{"formula": "β-Si3N4", "sg": "P63/m", "case": "interstitial Rh, charge 0, spin 1/2, about C1 symmetry, nucleus: Rh with 4 N at 2.38 to 2.58 Å and 2 Si at 2.52 to 2.72 Å, part of the defect and with the most spin", "xc": "DD-PBE0 on HSE06 geometries", "remark": "transition-metal guests' couplings missed their lab check; the orbital term is left out, and may be large", "Fermi contact hyperfine coupling of ¹⁰³Rh [MHz]": 87.1, "anisotropic ¹⁰³Rh hyperfine constant b (A∥ = a + 2b) [MHz]": -21.5}
{"formula": "monoclinic hafnium dioxide", "case": "Rh interstitial defect (Rhᵢ), charge 0, spin 1/2, about C1 symmetry, nucleus: Rh with 5 O at 2.11 to 2.44 Å and 2 Hf at 2.46 to 2.52 Å, part of the defect and with the most spin", "xc": "HSE06", "remark": "transition-metal guests' couplings missed their lab check; this charge is never the stable one; the orbital term is left out, and may be large", "Fermi contact hyperfine coupling of ¹⁰³Rh [MHz]": 110, "anisotropic ¹⁰³Rh hyperfine constant b (A∥ = a + 2b) [MHz]": 24.6}